Simulation summary

Q: What does r²SCAN+rVV10 give for a surface Si atom (bonded to 3 Co and 2 Si, and to C of the adsorbate; level with the adsorbate-free surface's top heavy atom) beside intact adsorbed W(CO)6 on clean CoSi₂(111) surface with Si–Co–Si trilayer termination (surface coverage 0.91 nm⁻²) (remark: partly dissociated, with a bond stretched by over 18%; at best metastable, as a reacted form is lower)?
A: The smallest bonded Si–Co distance is 2.29 angstrom, the longest Si–Co bond length is 2.42 angstrom, the minimum Si–Si bond length is 2.56 angstrom, the upper end of the Si–Si bond-length range is 2.57 angstrom and the bond length between surface Si and adsorbate C is 1.97 angstrom.